Computed values

Q: What does RPBE give for the (100) face of cubic germanium(II) telluride (18.0 Å film) (remark: doubtful: it includes the strain energy of another functional's geometry)?
A: The surface energy is 0.0 J/m2.

Task: estimate the PBEsol result for N substituting for O in MgO (Fm-3m) (1 in 16).
Answer: substitution energy 6.1 eV

Q: What does r2SCAN+rVV10+SOC give for rhombohedral ScBiSTe2 (R3m, rhombohedral)?
A: The density of states within about 0.4 eV of the Fermi level is 0.254 states/eV per atom.

Task: estimate the LDA result for the (0001) face of α-quartz silicon(IV) oxide (9.2 Å film).
Answer: ionization energy 8.6 eV
In experiments on SiO2 (amorphous), the ionisation energy is 9.4 eV.

Task: estimate the r²SCAN result for a neutral native Ti interstitial (Ti_i) in trigonal Sn2TiS4Se2 (P3m1, trigonal) (36-atom cell, from the pure elements) (remark: doubtful: it includes the strain energy of another functional's geometry).
Answer: defect formation energy -1.8 eV

Task: estimate the PET-OMAD-S (machine-learned potential) result for the (110) surface of RuCuAl (F-43m) (6.0 Å film).
Answer: surface energy 1.6 J/m2

Q: What does PBEsol give for the (100) face of orthorhombic CuPbSrO3 (Imm2, orthorhombic) (3.5 Å film)?
A: The mean distance to the nearest neighbour is 2.056 Å, the distance between the film's outermost nuclei is 2.635 Å and the shortest distance between two atoms is 1.915 Å.

Task: estimate the WC result for the (110) face of B2 cobalt monoaluminide (Pm-3m, cubic) (5.9 Å film).
Answer: density of states within about 0.2 eV of the Fermi level 0.809 states/eV per atom

Task: estimate the PBE result for the (100) surface of Co3Pd (Imm2) (5.1 Å film).
Answer: net moment 1.5 μB/atom

Q: What does TPSS give for Ti4CN (I-4m2)?
A: The density of states within about 0.4 eV of the Fermi level is 0.597 states/eV per atom.

Q: What does LAK give for a sheet of Ge4H (with F for the outermost H)?
A: The ionization energy is 7.4 eV.

Task: estimate the LDA result for the (11-20) face of rhombohedral ordered GeS0.5Te0.5 (R3m, rhombohedral) (6.0 Å film).
Answer: ionization energy 4.9 eV

Q: What does PBE give for the (010) face of monoclinic ordered Ga0.4Al0.6As0.4Sb0.6 (Cm, monoclinic) (4.3 Å film)?
A: The surface energy is 0.4 J/m2.

Task: estimate the PBE+D3(BJ) result for a neutral vacant Mo site (VMo) in trigonal MoTiS2Se2 (P3m1, trigonal) (24-atom cell).
Answer: density of states within about 0.4 eV of the Fermi level 0.481 states/eV per atom

Task: estimate the SevenNet-0 (machine-learned potential) result for the (110) face of tetragonal IrNi (P4/mmm, tetragonal) (11.3 Å film).
Answer: surface energy 2.3 J/m2

Q: What does HSE06 give for a sheet of SnSeS?
A: The ionization energy is 6.6 eV.

Task: estimate the PBE result for a sheet of Pt2TeS3.
Answer: energy of formation -0.3 eV/atom

Q: What does PBEsol give for the (010) face of monoclinic Ni2Pt2MoTi (Cm, monoclinic) (8.2 Å film)?
A: The surface energy is 2.7 J/m2.

Task: estimate the PBEsol result for the (10-10) surface of ZrSiC2 (P63mc) (8.5 Å film).
Answer: electron affinity 2.9 eV

Task: estimate the PBEsol result for N substituting for O (3-fold site) in ZrO2 (Pca21) (1 in 16).
Answer: net spin moment of the cell 1 μB and largest spin moment on one atom 0.581 μB

Task: estimate the TPSS result for substitutional Sb on the Nb site (SbNb) in cubic columbium carbide (F-43m, cubic) (1 in 16) (remark: doubtful: it includes the strain energy of another functional's geometry).
Answer: substitution energy 2.9 eV

Task: estimate the PBE+D3(BJ) result for BiSbSeTe2 (P2/m).
Answer: lowest optical phonon at the zone centre (negative if imaginary) 45.74 cm⁻¹

Q: What does MACE-MPA-0 (machine-learned potential) give for wurtzite indium monoarsenide (P63mc, hexagonal)?
A: The energy of formation is -0.3 eV/atom.
In experiments on InAs (F-43m), the formation enthalpy is -58.6 kJ/mol (298 K).

Task: estimate the r²SCAN result for a (110) film of LaC2 (about 14 Å thick).
Answer: density of states within about 0.2 eV of the Fermi level 0.310 states/eV per atom

Task: estimate the optB88-vdW result for a sheet of monoclinic SnNbS3Se (Cm, monoclinic) (2 layers).
Answer: work function 5.7 eV

Q: What does LDA give for monoclinic molybdenum tetraphosphide (C2/c, monoclinic)?
A: The density of states within about 0.2 eV of the Fermi level is 0.087 states/eV per atom.

Task: estimate the PBE result for the (111) face of α-elemental chromium (9.9 Å film) (remark: doubtful).
Answer: mean distance to the nearest neighbour 2.324 Å, distance between the film's outermost nuclei 8.558 Å and shortest distance between two atoms 2.208 Å

Q: What does LAK give for a neutral vacant Si site (VSi) (site 6 of 7) in monoclinic ordered W0.75Mo0.25Ge0.25Si1.75 (Pm, monoclinic) (24-atom cell, from the pure elements) (remark: doubtful: it includes the strain energy of another functional's geometry)?
A: The defect formation energy is 2.7 eV.

Task: estimate the PBEsol result for tetragonal BiCa4SbO (I4mm, tetragonal).
Answer: lattice constant a 4.655 Å, lattice constant c 16.37 Å, density 4.747 g/cm³, mean distance to the nearest neighbour 2.685 Å and mean distance from Bi to its 9 nearest neighbours 3.308 Å

Q: What does PBEsol give for a (100) film of WNbO4 (about 10 Å thick ({110} on the underlying tetragonal axes))?
A: The calculated band gap is 0.0 eV.

Task: estimate the PBE result for substitutional Bi on the Te site (BiTe) in a sheet of HfSTe (1 in 12) (remark: doubtful).
Answer: work function 4.8 eV

Q: What does PBE give for substitutional P on the As site (PAs) in tetragonal ordered Cu2Sb0.5As0.5 (P4mm, tetragonal) (1 in 4)?
A: The substitution energy is 0.1 eV.